DFT results

α-calcium
functional: vdW-DF-cx
density of states within about 0.2 eV of the Fermi level: 1.238 states/eV per atom

Zr2Al (I4/mcm, no. 140), +1% isotropic strain within the (001) plane
functional: WC
density of states within about 0.2 eV of the Fermi level: 1.157 states/eV per atom

tin carbide (R-3m, no. 166)
functional: r²SCAN
density of states within about 0.2 eV of the Fermi level: 0.114 states/eV per atom

Ti2CN (P-6m2, no. 187)
functional: GGA-PBE
density of states within about 0.2 eV of the Fermi level: 0.368 states/eV per atom

Ta2Nb2Si3Ge (Pm, no. 6)
functional: TPSS
density of states within about 0.2 eV of the Fermi level: 0.393 states/eV per atom

YFe5 (P6/mmm, no. 191), -3% isotropic strain within the (0001) plane
functional: GGA-PBE
density of states within about 0.2 eV of the Fermi level: 0.861 states/eV per atom
spin polarisation near the Fermi level: 3.04 %
largest spin moment on one atom: 1.911 μB

TiPdGe (P-62m, no. 189), -1% isotropic strain within the (0001) plane
functional: GGA-PBEsol
density of states within about 0.2 eV of the Fermi level: 0.521 states/eV per atom
energy relative to the unstrained cell: 1.999 meV/atom
mean in-plane stress, positive in tension: -1.982 GPa

δ-tungsten mononitride, +2.4% isotropic strain within the (0001) plane
functional: r²SCAN
density of states within about 0.2 eV of the Fermi level: 0.495 states/eV per atom
mean Fermi velocity: 7.114 10⁵ m/s
energy relative to the unstrained cell: 22.31 meV/atom
mean in-plane stress, positive in tension: 14.88 GPa

CuAgIn5Sn (P4mm, no. 99), 1.5 GPa
functional: GGA-PBEsol
remark: doubtful
density of states within about 0.2 eV of the Fermi level: 0.340 states/eV per atom

MnFePdNi (P4mm, no. 99), sheared by +1.12% between the [100] and [001] axes
functional: LDA
density of states within about 0.2 eV of the Fermi level: 0.820 states/eV per atom
mean Fermi velocity: 3.171 10⁵ m/s
spin polarisation near the Fermi level: -46.11 %
largest spin moment on one atom: 3.443 μB

GeSi3C3Sn (P3m1, no. 156), +3% isotropic strain within the (0001) plane
functional: PBEsol+D3
density of states within about 0.2 eV of the Fermi level: 0.114 states/eV per atom

Ga2PSb (R3m), on the lattice of Ga2AsSb
functional: GGA-PBE
density of states within about 0.2 eV of the Fermi level: 0.060 states/eV per atom

Sr2SbNbO6 (Pmm2, no. 25)
functional: r²SCAN
density of states within about 0.2 eV of the Fermi level: 0.264 states/eV per atom

Pd2GeSi (Pmn21, no. 31), -1% isotropic strain within the (010) plane
functional: GGA-PBE
density of states within about 0.2 eV of the Fermi level: 0.236 states/eV per atom

Sr2CuWO6 (Fm-3m)
functional: GGA-PBE
density of states within about 0.2 eV of the Fermi level: 0.400 states/eV per atom

Hf3WC4 (R-3m), -1.2% biaxial strain in the (11-20) plane
functional: GGA-PBE
density of states within about 0.2 eV of the Fermi level: 0.216 states/eV per atom
energy relative to the unstrained cell: 6.601 meV/atom
mean in-plane stress, positive in tension: -7.457 GPa